Calculated properties

HfTiMo2N4 (C2/m), neutral hafnium vacancy, 32-atom cell / DFT (r2SCAN) / average nearest-neighbor outward relaxation at the defect site 0.098 Å / maximum displacement of a host atom from its unrelaxed position 0.196 Å
SrCaSn2O6 (Pmn21), sodium on the calcium site, 1 in 4 / DFT (r2SCAN) / substitution energy 5.32 eV
rock-salt neptunium monosulfide(110) surface, 9.6 Å film / HISS / computed VBM–CBM gap 0.00 eV
HgTl2SnI4 (C2/m), (010) surface, 4.6 Å film / HSE12s / E_vac − E_CBM 3.02 eV
MgHfCuZn(110) surface (F-43m), 6.7 Å film / hybrid DFT (HSE06) / electronic density of states near the Fermi level (within about 0.2 eV) 0.551 states/eV per atom
LaZn5Ga2 (Immm), germanium on the gallium site, 1 in 8 / hybrid DFT (HSE06) / electronic density of states near the Fermi level (within about 0.4 eV) 0.222 states/eV per atom
CeSnS4 (P4/mmm) / MS1 / electronic density of states near the Fermi level (within about 0.4 eV) 0.626 states/eV per atom
Rh2Ni3 (Immm) / DFT-PBEsol / magnetization M 0.30 μB/atom
Ti12C3ON2 (Cmm2) / DFT (r2SCAN) / average distance from O to its 6 nearest neighbors 2.095 Å
CsAuF6 (cesium hexafluoroaurate) (R-3), (11-20) slab, 8.0 Å film / hybrid DFT (HSE06) / computed minimum direct band gap 4.837 eV
VPd3Au12 (P4/mmm), zinc on the palladium site (site 2 of 2), 1 in 6 / DFT (r2SCAN) / substitution energy -0.10 eV
AgCu5 (Cmmm) / BEEF-vdW / electronic density of states near the Fermi level (within about 0.4 eV) 0.286 states/eV per atom
La2YNi2B2N3(100) surface (I4/mmm), 7.3 Å film / r2SCAN+rVV10 / vacuum work function 2.88 eV
WMo4Ge10(010) surface (Fmmm), 8.2 Å film / DFT (LDA) / electronic density of states near the Fermi level (within about 0.2 eV) 0.716 states/eV per atom
Sn2GeZnO4 (Pm) / DFT (LDA) / CBM effective mass 0.42 m_e
TaRu5Si4(110) surface (P4/mmm), 6.2 Å film / DFT (r2SCAN) / vacuum work function 4.79 eV
Nb2O5 (niobium pentoxide) (C2/m), cobalt on the niobium site, 25% Co / PBEsol+SOC / total magnetic moment per cell 1.997 μB / largest on-site spin moment 1.083 μB / maximum absolute site-resolved orbital moment m_orb 0.024 μB
BaCuAgO2 (C2/c) / MACE-MPA-0 (machine-learned potential) / isotropic shear modulus μ (Hill approximation) 15.76 GPa / Young's modulus (Voigt–Reuss–Hill average) 42.89 GPa / highest Γ-point phonon frequency of the simulation cell 564.9 cm^-1 / excess enthalpy over a mechanical mixture of I41/amd BaCu2O2 and I41/amd BaAg2O2 -6.668 meV/atom / ν_VRH 0.361 / polycrystalline longitudinal elastic wave velocity vl 3.419 km/s
GeTe (germanium telluride) (P3m1), 2D slab, 1 layer / hybrid DFT (HSE06) / computed VBM–CBM gap 2.35 eV [measured: bulk GeTe (R3m): optical gap 0.5 eV]
NiNb2S6 (C2/m) / hybrid DFT (HSE06) / electronic density of states near the Fermi level (within about 0.2 eV) 0.083 states/eV per atom
Ge2TeSe4S2 (Cm) / DFT (LDA) / electronic density of states near the Fermi level (within about 0.4 eV) 0.168 states/eV per atom
BaVNiAs2 (I-4m2) / MACE-MPA-0 (machine-learned potential) (remark: without LO-TO splitting) / ω_max(Γ) 239 cm^-1
Al (aluminum) (Immm), substitutional iridium, 1 in 48 / DFT-PBEsol / electronic density of states near the Fermi level (within about 0.4 eV) 0.401 states/eV per atom
CoPt3(11-20) surface (R-3m), 6.8 Å film / DFT-PBEsol / magnetization M 0.74 μB/atom
Zr3Ni2PdAl3 (P-62m) / TM / optical reflectance for 589 nm light 59.75 % / refractive index at a wavelength of 589 nm 3.592 / imaginary refractive index (589 nm) 3.823 / refractive index at a wavelength of 193 nm 1.610 / imaginary refractive index (193 nm) 1.854
InSbS4 (P2/m), 2D slab, 2 layers / DFT (LDA) / E_vac − E_CBM 6.22 eV
Ca2AgInSe4 (I-42m) / hybrid DFT (HSE06) / c44 8.24 GPa / ν_VRH 0.411 / polycrystalline longitudinal elastic wave velocity vl 3.446 km/s / S-wave velocity of the polycrystalline material 1.337 km/s / θD^el 142.2 K
CaAs2 (P21/m) / hybrid DFT (HSE06) / computed HOMO-LUMO gap 0.056 eV
PdGeSe4 (P-1), arsenic on the germanium site, 1 in 6 / rev-vdW-DF2 / electronic density of states near the Fermi level (within about 0.4 eV) 0.401 states/eV per atom
Ca2Nb3O8 (C2/m), Sb substituting for Nb (site 2 of 2), 1 in 6 / hybrid DFT (HSE06) (remark: doubtful: the average over energy may be far from the value at the Fermi level itself, and can even change the other way) / electronic density of states near the Fermi level (within about 0.4 eV) 0.067 states/eV per atom
Sc2InSe (R-3m), (11-20) surface, 5.4 Å film / DFT (r2SCAN) / mean distance to the closest neighbouring atom 2.727 Å / geometric slab thickness excluding atomic radii 4.241 Å / minimum nearest-neighbour distance 2.602 Å
Ge6Si5C3 (Cm) / hybrid DFT (HSE06) / electronic density of states near the Fermi level (within about 0.4 eV) 0.025 states/eV per atom